- TiCo2NiSi5 (P3m1), neutral Ni-on-Co antisite (next to 5 Si and 3 Ti), 36-atom cell, from the pure elements: hybrid DFT (HSE06) (remark: doubtful: it includes the strain energy of another functional's geometry) E_form -0.47 eV